Ni<sub>Zr</sub> in baddeleyite (ZrO<sub>2</sub>) (charge 0, spin 1, about C1 symmetry, nucleus: O with 1 Ni at 2.10 Å and 3 Zr at 2.10 to 2.22 Å, 2.1 Å from the atom with the most spin) was studied in PBEsol on HSE06 geometries (remark: a lower, rearranged state exists; not a gapped ground state in this method), where its ¹⁷O isotropic hyperfine coupling constant equals -25.2 MHz, its anisotropic part b of the ¹⁷O hyperfine interaction (A∥ = a<sub>iso</sub> + 2b) equals -7.67 MHz, its e²qQ/h for ¹⁷O equals -2.41 MHz and its local spin population from Voronoi analysis equals 0.105 electrons.